We ran r2SCAN on MnCo2Ga4 (space group Cmmm, orthorhombic) and found that its bulk modulus is 118 GPa.
We ran HSE06 on CuNiF8 (space group C2/c, monoclinic) and found that its theoretical least direct gap is 2.43 eV.
When the (10-11) surface of MgTi4Mn2 (space group R-3m) is calculated with r2SCAN, the work function is 3.59 eV.
When MoNi2Si2 (space group P2_1/m, monoclinic) is calculated with r2SCAN, the theoretical band gap is 0.00 eV.
When AlVO3 (space group R-3, rhombohedral) is calculated with a learned potential, on a structure that the potential relaxed and DFT didn't, the volume by a learned potential, on a structure that it relaxed and DFT didn't is 9.23 Å³ per atom, the formation energy by a learned potential, on a structure that it relaxed and DFT didn't is -2.995 eV per atom and the energy above rivals by a learned potential, on a structure that it relaxed and DFT didn't is 31 meV per atom.
When CHF3 (space group R3m, rhombohedral) is calculated with optB86b-vdW, the formation energy is -1.47 eV/atom.
We ran r²SCAN+rVV10 on the (010) surface plane of InGaS3 (space group Cc, monoclinic) and found that its surface energy is 0.63 J/m2.
We ran r²SCAN+U on Bi2NiMnO6 (space group R3, rhombohedral) and found that its shear modulus is 63 GPa and its Young's modulus is 162 GPa.
When InNbWN4 (space group C2) is calculated with r2SCAN, the formation energy is -0.57 eV/atom.
When Sc3In3N2O2F20 (space group P1, triclinic) is calculated with r2SCAN, the shear modulus is 21 GPa and the Young's modulus is 45 GPa.
When the (11-22) surface plane of Lu2Fe9Ga (space group P-6m2, hexagonal) is calculated with r2SCAN, the surface energy is 1.91 J/m2.
When SrCu6O8 (space group Fm-3m, cubic) is calculated with r2SCAN, the spin polarisation of a current along its best direction is 0.00 %, the largest altermagnetic splitting is 0.00 eV, the mean altermagnetic splitting is 0.000 eV and the lead of the best altermagnetic order over the best other is -2.2 meV per magnetic atom.
When RuCu3Si3 (space group P-1, triclinic) is calculated with r2SCAN, the density is 6.96 g/cm³, the energy above competing phases is 87 meV/atom and the states at Fermi level is 0.18 per eV per atom.
We ran r2SCAN on Ni3Pd5Se2 (space group P1, triclinic) and found that its density is 10.11 g/cm³, its energy above competing phases is 117 meV/atom, its cohesive energy is 4.01 eV/atom and its states at Fermi level is 0.77 per eV per atom.
We ran DD-r²SCANH with spin-orbit coupling on CsNaPdTe2 (space group Cmc2_1, orthorhombic) and found that its theoretical band gap is 1.48 eV.
When La2PdSiO6 (space group C2/c, monoclinic) is calculated with r2SCAN, the volume is 14.2 Å³/atom.